Relaxed structures from a DFT study of CH3CHI adsorbed on Mo(110) precovered with 3.6 PF3 per nm²

They can include metastable forms and reference structures, such as a clean host or a free molecule. Learned potentials proposed many of the starting structures, and made any amorphous part.

A slab (C2F12H4IMo64P4), relaxed in rev-vdW-DF2 with the first 32 atoms held:
87
Lattice="10.9074 0 0 -3.6358 10.2836 0 0 0 25" pbc="T T F"
Mo 0 0 6
Mo 2.727 0 6
Mo 5.454 0 6
Mo 8.181 0 6
Mo -0.909 2.571 6
Mo 1.818 2.571 6
Mo 4.545 2.571 6
Mo 7.272 2.571 6
Mo -1.818 5.142 6
Mo 0.909 5.142 6
Mo 3.636 5.142 6
Mo 6.363 5.142 6
Mo -2.727 7.713 6
Mo 0 7.713 6
Mo 2.727 7.713 6
Mo 5.454 7.713 6
Mo 0.909 1.285 8.226
Mo 3.636 1.285 8.226
Mo 6.363 1.285 8.226
Mo 9.089 1.285 8.226
Mo 0 3.856 8.226
Mo 2.727 3.856 8.226
Mo 5.454 3.856 8.226
Mo 8.181 3.856 8.226
Mo -0.909 6.427 8.226
Mo 1.818 6.427 8.226
Mo 4.545 6.427 8.226
Mo 7.272 6.427 8.226
Mo -1.818 8.998 8.226
Mo 0.909 8.998 8.226
Mo 3.636 8.998 8.226
Mo 6.363 8.998 8.226
Mo 5.456 0.003 10.416
Mo 1.828 2.587 10.438
Mo 3.622 5.128 10.431
Mo -0.02 7.701 10.433
Mo 7.266 10.269 10.445
Mo 2.729 0.004 10.491
Mo 8.175 0.002 10.48
Mo 4.553 2.566 10.482
Mo 7.284 2.581 10.454
Mo 10 2.555 10.468
Mo -1.813 5.139 10.469
Mo 0.898 5.15 10.474
Mo 6.362 5.14 10.48
Mo -2.721 7.71 10.484
Mo 2.724 7.717 10.484
Mo 5.462 7.727 10.456
Mo 3.628 1.317 12.625
Mo 9.1 1.27 12.606
Mo 0.02 3.849 12.621
Mo 2.739 3.884 12.597
Mo 5.416 3.88 12.606
Mo 8.175 3.855 12.63
Mo 7.298 6.407 12.61
Mo 1.852 6.453 12.589
Mo -1.807 8.979 12.622
Mo 0.923 9.033 12.646
Mo 3.629 9.003 12.63
Mo 6.361 8.996 12.633
Mo 0.911 1.285 12.656
Mo 6.414 1.324 12.672
Mo -0.926 6.444 12.674
Mo 4.577 6.486 12.676
P 6.769 2.306 14.745
P 5.291 7.108 14.794
P 0.699 1.209 14.992
F 7.976 3.468 14.969
P 0.887 9.407 14.97
I 0.036 5.37 15.121
F 5.887 8.627 15.086
F 5.671 3.247 15.476
F 4.1 0.556 15.566
F 6.53 6.394 15.556
F 10.182 1.446 15.693
F -2.585 10.174 15.812
F 1.505 2.218 15.931
F -0.078 8.567 15.922
F 2.19 9.234 15.866
F 7.182 1.535 16.078
F 4.344 7.102 16.074
H 8.588 5.664 16.427
C -1.354 5.221 16.677
H 9.174 3.234 17.422
C -1.199 4.167 17.693
H -0.149 3.904 17.888
H 9.254 4.519 18.637

A slab (C2F12H4IMo64P4), relaxed in rev-vdW-DF2 with the first 32 atoms held:
87
Lattice="10.9074 0 0 -3.6358 10.2836 0 0 0 25" pbc="T T F"
Mo 0 0 6
Mo 2.727 0 6
Mo 5.454 0 6
Mo 8.181 0 6
Mo -0.909 2.571 6
Mo 1.818 2.571 6
Mo 4.545 2.571 6
Mo 7.272 2.571 6
Mo -1.818 5.142 6
Mo 0.909 5.142 6
Mo 3.636 5.142 6
Mo 6.363 5.142 6
Mo -2.727 7.713 6
Mo 0 7.713 6
Mo 2.727 7.713 6
Mo 5.454 7.713 6
Mo 0.909 1.285 8.226
Mo 3.636 1.285 8.226
Mo 6.363 1.285 8.226
Mo 9.089 1.285 8.226
Mo 0 3.856 8.226
Mo 2.727 3.856 8.226
Mo 5.454 3.856 8.226
Mo 8.181 3.856 8.226
Mo -0.909 6.427 8.226
Mo 1.818 6.427 8.226
Mo 4.545 6.427 8.226
Mo 7.272 6.427 8.226
Mo -1.818 8.998 8.226
Mo 0.909 8.998 8.226
Mo 3.636 8.998 8.226
Mo 6.363 8.998 8.226
Mo 5.456 0.003 10.416
Mo 1.828 2.587 10.437
Mo 3.622 5.128 10.431
Mo -0.02 7.701 10.434
Mo 7.266 10.269 10.444
Mo 2.729 0.004 10.491
Mo 8.175 0.002 10.48
Mo 4.553 2.566 10.482
Mo 7.283 2.581 10.454
Mo 10 2.555 10.467
Mo -1.814 5.139 10.469
Mo 0.898 5.15 10.474
Mo 6.362 5.14 10.481
Mo -2.721 7.71 10.485
Mo 2.724 7.717 10.484
Mo 5.462 7.727 10.456
Mo 3.628 1.316 12.625
Mo 9.1 1.27 12.605
Mo 0.02 3.849 12.621
Mo 2.739 3.884 12.597
Mo 5.416 3.88 12.605
Mo 8.175 3.854 12.63
Mo 7.298 6.408 12.611
Mo 1.851 6.454 12.589
Mo -1.807 8.979 12.623
Mo 0.923 9.033 12.646
Mo 3.628 9.003 12.63
Mo 6.36 8.997 12.633
Mo 0.91 1.285 12.655
Mo 6.413 1.325 12.673
Mo -0.925 6.444 12.674
Mo 4.576 6.486 12.675
P 6.767 2.31 14.745
P 5.3 7.107 14.788
P 0.697 1.202 14.991
F 7.977 3.47 14.969
P 0.893 9.404 14.971
I 0.037 5.369 15.121
F 5.882 8.631 15.084
F 5.672 3.254 15.474
F 6.558 6.404 15.535
F 4.111 0.552 15.572
F 10.179 1.43 15.69
F -2.581 10.166 15.807
F 1.498 2.211 15.933
F -0.072 8.564 15.923
F 2.198 9.226 15.863
F 7.179 1.539 16.079
F 4.368 7.083 16.079
H 8.591 5.65 16.438
C -1.348 5.212 16.683
H 9.2 3.216 17.418
C -1.185 4.154 17.694
H -0.132 3.901 17.89
H 9.263 4.497 18.638

A slab (C2F12H4IMo64P4), relaxed in rev-vdW-DF2 with the first 32 atoms held:
87
Lattice="10.9074 0 0 -3.6358 10.2836 0 0 0 25" pbc="T T F"
Mo 0 0 6
Mo 2.727 0 6
Mo 5.454 0 6
Mo 8.181 0 6
Mo -0.909 2.571 6
Mo 1.818 2.571 6
Mo 4.545 2.571 6
Mo 7.272 2.571 6
Mo -1.818 5.142 6
Mo 0.909 5.142 6
Mo 3.636 5.142 6
Mo 6.363 5.142 6
Mo -2.727 7.713 6
Mo 0 7.713 6
Mo 2.727 7.713 6
Mo 5.454 7.713 6
Mo 0.909 1.285 8.226
Mo 3.636 1.285 8.226
Mo 6.363 1.285 8.226
Mo 9.089 1.285 8.226
Mo 0 3.856 8.226
Mo 2.727 3.856 8.226
Mo 5.454 3.856 8.226
Mo 8.181 3.856 8.226
Mo -0.909 6.427 8.226
Mo 1.818 6.427 8.226
Mo 4.545 6.427 8.226
Mo 7.272 6.427 8.226
Mo -1.818 8.998 8.226
Mo 0.909 8.998 8.226
Mo 3.636 8.998 8.226
Mo 6.363 8.998 8.226
Mo 4.564 2.584 10.447
Mo -1.808 5.154 10.438
Mo 5.437 7.7 10.447
Mo 0.011 0.014 10.457
Mo 8.195 0.015 10.452
Mo 1.822 2.567 10.48
Mo 7.263 2.554 10.455
Mo 9.993 2.566 10.463
Mo 0.904 5.143 10.473
Mo 3.631 5.139 10.456
Mo 6.371 5.141 10.472
Mo -0.005 7.729 10.468
Mo 2.711 7.706 10.454
Mo 8.176 7.712 10.488
Mo -0.916 10.256 10.461
Mo 1.816 10.279 10.496
Mo 0.871 1.313 12.626
Mo 3.635 1.279 12.637
Mo 9.098 1.278 12.611
Mo 0.007 3.842 12.617
Mo 2.74 3.885 12.618
Mo 5.442 3.882 12.582
Mo 1.845 6.429 12.567
Mo 4.556 6.418 12.602
Mo 7.267 6.4 12.624
Mo -1.785 8.972 12.628
Mo 6.369 1.292 12.659
Mo 8.13 3.8 12.67
Mo -0.949 6.418 12.661
Mo 0.893 8.99 12.657
Mo 3.62 8.953 12.661
Mo 6.366 9.019 12.662
P 2.948 1.713 14.816
P 7.604 3.019 14.793
P 3 8.645 14.888
P 7.054 8.783 14.88
F 6.529 1.764 15.036
I 0.034 5.477 15.116
F 1.379 1.471 15.217
F -2.255 8.846 15.233
F 1.432 8.847 15.304
F 2.998 3.2 15.448
F 3.144 7.236 15.64
F 6.785 7.451 15.73
F 8.69 2.377 15.794
F 6.909 3.925 15.922
F 6.628 9.795 16.023
F 3.527 0.988 16.102
F 3.583 9.514 16.078
H 8.64 6.06 16.413
C -1.309 5.631 16.712
H 9.147 3.776 17.724
C -1.179 4.71 17.854
H -0.136 4.429 18.064
H -1.592 5.207 18.75

A slab (C2F12H4IMo64P4, net moment 1 μB), relaxed in rev-vdW-DF2 with the first 32 atoms held:
87
Lattice="10.9074 0 0 -3.6358 10.2836 0 0 0 25" pbc="T T F"
Mo 0 0 6
Mo 2.727 0 6
Mo 5.454 0 6
Mo 8.181 0 6
Mo -0.909 2.571 6
Mo 1.818 2.571 6
Mo 4.545 2.571 6
Mo 7.272 2.571 6
Mo -1.818 5.142 6
Mo 0.909 5.142 6
Mo 3.636 5.142 6
Mo 6.363 5.142 6
Mo -2.727 7.713 6
Mo 0 7.713 6
Mo 2.727 7.713 6
Mo 5.454 7.713 6
Mo 0.909 1.285 8.226
Mo 3.636 1.285 8.226
Mo 6.363 1.285 8.226
Mo 9.089 1.285 8.226
Mo 0 3.856 8.226
Mo 2.727 3.856 8.226
Mo 5.454 3.856 8.226
Mo 8.181 3.856 8.226
Mo -0.909 6.427 8.226
Mo 1.818 6.427 8.226
Mo 4.545 6.427 8.226
Mo 7.272 6.427 8.226
Mo -1.818 8.998 8.226
Mo 0.909 8.998 8.226
Mo 3.636 8.998 8.226
Mo 6.363 8.998 8.226
Mo 5.457 0.004 10.416
Mo 1.826 2.589 10.439
Mo 3.622 5.129 10.431
Mo -0.018 7.701 10.433
Mo 7.265 10.268 10.446
Mo 2.73 0.004 10.489
Mo 8.175 0.003 10.48
Mo 4.554 2.566 10.481
Mo 7.283 2.581 10.454
Mo 9.999 2.556 10.468
Mo -1.81 5.139 10.474
Mo 0.899 5.149 10.475
Mo 6.362 5.14 10.479
Mo -2.72 7.709 10.483
Mo 2.725 7.718 10.482
Mo 5.462 7.728 10.456
Mo 3.628 1.317 12.623
Mo 9.096 1.269 12.608
Mo 0.027 3.854 12.636
Mo 2.745 3.883 12.596
Mo 5.418 3.88 12.606
Mo 8.172 3.85 12.625
Mo 7.298 6.41 12.61
Mo 1.853 6.452 12.588
Mo -1.806 8.977 12.625
Mo 0.923 9.031 12.645
Mo 3.631 9.002 12.63
Mo 6.36 8.997 12.632
Mo 0.907 1.282 12.652
Mo 6.41 1.325 12.671
Mo -0.928 6.452 12.667
Mo 4.576 6.485 12.676
P 6.765 2.297 14.747
P 5.292 7.098 14.793
P 0.694 1.158 14.985
F 7.977 3.452 14.973
P 0.895 9.384 14.971
I 0.09 5.332 15.095
F 5.87 8.62 15.097
F 5.674 3.237 15.487
F 6.544 6.393 15.547
F 4.102 0.523 15.582
F 10.171 1.368 15.684
F -2.577 10.116 15.79
F 1.483 2.163 15.941
F -0.06 8.527 15.922
F 2.202 9.21 15.861
F 7.18 1.518 16.076
F 4.351 7.067 16.079
H 8.603 5.688 16.415
C -1.368 5.185 16.661
H 9.202 3.189 17.374
C -1.226 4.138 17.686
H -0.176 3.91 17.926
H 9.174 4.464 18.61
